DFT results

Formula; Symmetry; Theory; Result
BiCaCl6Tl; P-31c; r2SCAN+rVV10; "average partial charge on thallium by Bader partitioning 0.79 e; average partial charge on calcium by Bader partitioning 1.60 e; average partial charge on bismuth by Bader partitioning 1.76 e; average partial charge on chlorine by Bader partitioning -0.69 e"
MoNi14Ti; P4/mmm; r²SCAN; "average partial charge on titanium by Bader partitioning 1.46 e; average partial charge on molybdenum by Bader partitioning 0.76 e; average partial charge on nickel by Bader partitioning -0.16 e"
Bi2Pd9Y; P4/mmm; r²SCAN; "average partial charge on yttrium by Bader partitioning 1.75 e; average partial charge on palladium by Bader partitioning -0.34 e; average partial charge on bismuth by Bader partitioning 0.67 e"
B10Ca2Rh; Pbam; r²SCAN; "average partial charge on calcium by Bader partitioning 1.52 e; average partial charge on rhodium by Bader partitioning -0.34 e; average partial charge on boron by Bader partitioning -0.27 e"
NbNi5Ti6; Cmmm; r²SCAN; "average partial charge on titanium by Bader partitioning 1.23 e; average partial charge on niobium by Bader partitioning -0.71 e; average partial charge on nickel by Bader partitioning -1.33 e"
NaO6VW; Cm; r²SCAN; "average partial charge on sodium by Bader partitioning 0.90 e; average partial charge on vanadium by Bader partitioning 2.29 e; average partial charge on tungsten by Bader partitioning 3.07 e; average partial charge on oxygen by Bader partitioning -1.04 e"
Y6Ge2Se3S; C2/m; r²SCAN; "average partial charge on yttrium by Bader partitioning 1.75 e; average partial charge on germanium by Bader partitioning -2.14 e; average partial charge on selenium by Bader partitioning -1.53 e; average partial charge on sulfur by Bader partitioning -1.64 e"
Al6CuGaLa2; P4mm; r²SCAN; "average partial charge on lanthanum by Bader partitioning 1.36 e; average partial charge on copper by Bader partitioning -2.07 e; average partial charge on gallium by Bader partitioning -2.07 e; average partial charge on aluminum by Bader partitioning 0.24 e"
cobalt pyrophosphate; P-1; r2SCAN+U; "average partial charge on cobalt by Bader partitioning 1.50 e; average partial charge on phosphorus by Bader partitioning 3.90 e; average partial charge on oxygen by Bader partitioning -1.54 e"
Al3Sc2Y; P4/mmm; r²SCAN; "average partial charge on yttrium by Bader partitioning 1.30 e; average partial charge on scandium by Bader partitioning 1.29 e; average partial charge on aluminum by Bader partitioning -1.29 e"
ordered SnTe0.25Se0.75; Pm; r2SCAN+rVV10; "average partial charge on tin by Bader partitioning 0.85 e; average partial charge on tellurium by Bader partitioning -0.70 e; average partial charge on selenium by Bader partitioning -0.90 e"
C10H10Cl2O3; P2_1; r2SCAN+rVV10; "average partial charge on carbon by Bader partitioning 0.22 e; average partial charge on hydrogen by Bader partitioning 0.18 e; average partial charge on oxygen by Bader partitioning -1.18 e; average partial charge on chlorine by Bader partitioning -0.23 e"